Simulation summary

- isolated slab with 16 metal-atom layers built from bulk ferroelectric Pca21 HfO2 in the (101) orientation, uncapped clean surfaces, c-axis polar, sides named for the polarization inherited from the bulk on cutting: r2SCAN+rVV10 (remark: not checked against measurements; the film left that phase as it relaxed, and what it became depends on the search; the phase may yet survive in DFT; a lower form may have been missed) average nearest-neighbour bond length in cation plane 7 starting from the polarisation's positive face 2.138 Å, average nearest-neighbour bond length in cation plane 8 starting from the polarisation's positive face 2.113 Å, average nearest-neighbour bond length in cation plane 9 starting from the polarisation's positive face 2.127 Å, average nearest-neighbour bond length in cation plane 10 starting from the polarisation's positive face 2.128 Å, average nearest-neighbour bond length in cation plane 11 starting from the polarisation's positive face 2.129 Å, average nearest-neighbour bond length in cation plane 12 starting from the polarisation's positive face 2.129 Å